When the gas-phase dissociation La(NHMe)3 → La(NHMe)2 + NHMe is calculated with CCSD(T)//ωB97X-D3(BJ) (remark: not checked against measurements), the bond dissociation energy at 0 K is 3.65 eV.
We ran LAK ΔSCF on r2SCAN geometries on a metal with a share of the trapped electrons at interstitial H (charge -1; with two electrons trapped on metals) in amorphous Ga-Zn-O with Ga:Zn = 5:1 (remark: not checked against measurements; a learned potential made the glass; some sites may ionize in a larger cell; most sites include a lasting rearrangement of the glass) and found that its scatter (1σ) of the core-level Zn 2p binding-energy shift (over 9 sites where that is Zn) is 0.44 eV.
We ran r2SCAN+rVV10 on Co at the Ge position (Co_Ge) in cristobalite-like germanium diselenide (#122) (remark: this charge state isn't settled) and found that its distance from the Co atom to its nearest neighbour, Se (charge +1) is 2.20 Å, its displacement of the Co atom from the lattice site (charge +1) is 0.02 Å, its distance from the Co atom to its nearest neighbour, Se (charge 0) is 2.26 Å, its displacement of the Co atom from the lattice site (charge 0) is 0.04 Å, its distance from the Co atom to its nearest neighbour, Se (charge -1) is 2.32 Å and its displacement of the Co atom from the lattice site (charge -1) is 0.01 Å.
We ran HSE06 on r2SCAN geometries on GaAlAs2 (P-4m2) with C on 6.25% of the As sites (1.4×10²¹ cm⁻³) (ordered alloy, periodic array of neutral dopants, at the undoped r2SCAN lattice, no spin-orbit coupling) (remark: not checked against measurements) and found that its Fermi level below the valence band edge is 0.264 eV and its Fermi level below the conduction band edge is 1.995 eV.
We ran harmonic transition-state theory on optB88-vdW//rev-vdW-DF2 on the reaction Mo(CH2CHCH2)Cp(CO)2* + H* → MoCp(CO)2* + CH3CHCH2* on Mo(321) precovered with 10.8 H per nm² (slab area 1.67 × 10⁻¹⁴ cm² per cell) (remark: the same calculation in rev-vdW-DF2 missed its lab check on clean surfaces' barriers; an adsorbate's ring lies on the surface, and has nearly left its metal; the barrier may be too low, as DFT didn't follow the whole path; may be too fast, as any rise to the separated fragments isn't counted) and found that its log10 of the forward rate constant in s⁻¹ (200 °C, per site at unit coverages) is 7.1, its log10 of the forward rate constant in s⁻¹ (300 °C, per site at unit coverages) is 8.3 and its log10 of the forward rate constant in s⁻¹ (400 °C, per site at unit coverages) is 9.2.
We ran HSE06 on Al at the Sn position neighboring Zn at the Sn position (Al_Sn–Zn_Sn) in cassiterite (tin dioxide) (lowest-energy structure taken separately for each charge) (remark: the supercell may bias an open shell's anisotropy; not checked against measurements) and found that its lowest principal value of the elastic dipole (positive if it expands the crystal) (charge -2, Fermi level at the valence band top) is -11.2 eV, its middle principal value of the elastic dipole (positive if it expands the crystal) (charge -2, Fermi level at the valence band top) is -7.1 eV and its highest principal value of the elastic dipole (positive if it expands the crystal) (charge -2, Fermi level at the valence band top) is -2.1 eV.
We ran r2SCAN+rVV10 on the etch step (*Ge)3GeH + Br(g) → (*Ge)3Ge• + HBr(g) (Br• taking H) on Ge(111) surface with each topmost Ge atom bonded to one H atom (simulation box with 1.25 nm² in-plane area) (remark: this method missed its lab check on barriers; no saddle was found; semilocal DFT tends to lower or remove radicals' barriers) and found that its activation barrier (from the start of the path) is 0.00 eV and its overall barrier (largest rise from any state to a later one, desorption included) is 0.27 eV.
When a polar o-phase (Pca21) Hf0.5Zr0.5O2 (101) film with 6 layers of metal ions and vacuum on both sides (polar along c, Hf and Zr ordered in alternate layers, positive face carrying 1 extra OH⁻ and negative face 1 extra H⁺ per 37 Å²) is calculated with HSE06 on r2SCAN+rVV10 geometries (remark: not checked against measurements; the bare film is only metastable), the energy change from the bare film (per pair of charges put on the faces, taking up H2O, negative if favorable) is -2.330 eV.
We ran LAK on r2SCAN geometries on an O atom (bonded to 3 Ga at 1.79 to 1.98 Å) in amorphous Ga2O3 (defect-free, quenched sample 6) (remark: such values missed their lab check; a learned potential made the glass) and found that its quadrupole coupling C_Q of ¹⁷O is 4.71 MHz.
When the etch step (*O)2Si(OH)2 + H2O(g) → (*O)Si(OH)3 + *OH (H2O breaking the Si-O back bond; once the site has reacted with 1 H2O) on (101) α-cristobalite SiO2 bearing 4.9 NH2 groups per nm² (simulation box with 1.63 nm² in-plane area) is calculated with r2SCAN+rVV10 (remark: the surface is metastable, as it has a lower form), the length of the new Si-O bond in the product is 1.65 Å and the length of the new O-H bond in the product is 0.96 Å.
When a single W adatom at an A step (with a square microfacet) of Rh(111) is calculated with transition-state theory on PBEsol (remark: the same calculation in r2SCAN+rVV10 missed its lab check on barriers; the adatom is metastable, as it's lower once it enters or rearranges the surface), the rate per path of hopping on the terrace (25 °C) is 68000 s⁻¹, the rate per path of hopping on the terrace (100 °C) is 2.3e+06 s⁻¹, the rate per path of hopping on the terrace (250 °C) is 1.3e+08 s⁻¹ and the rate per path of hopping on the terrace (400 °C) is 1.2e+09 s⁻¹.
We ran PBEsol on Pca2₁ Hf0.5Zr0.5O2 with 6.25% Ho on cation sites, compensated by vacancies on 1.56% of O sites (zero external stress, one special quasi-random Hf15Zr15Ho2O63 cell, domain-wall-free switching with interchange of the spacer and polar layers) (remark: not checked against measurements) and found that its switching barrier is 46.3 meV per formula unit, its energy of the reversed state relative to the start, with the dopants left in place is 16.5 meV per formula unit and its spontaneous polarization (half the charge switched along c) is 49.1 μC/cm².